{"compound": "Hf2TaNbSe8", "system": "sheet", "method": "PET-OMat-S (machine-learned potential)", "energy of mixing from HfTaSe4 and HfNbSe4 as such sheets [meV/atom]": -1.156}